Q: What does LDA give for Al4NP2As (space group R3m, no. 160) (remark: doubtful: it includes the strain energy of another functional's geometry)?
A: The E_f is -0.56 eV per atom.